{"compound": "C₈H₁₂NO₅PS₂", "space_group": "P2₁/m, no. 11", "method": "r2SCAN+rVV10", "electron effective mass [m₀]": 13.00}